First-principles data

With HSE06 at r2SCAN's lattice, we obtain for Hf on Y's site next to interstitial H in cubic Y2O3 [Ia-3] (charge 0, C1 symmetry) a mean H–Y distance (defect H to 4 Y neighbours) of 2.316 Å.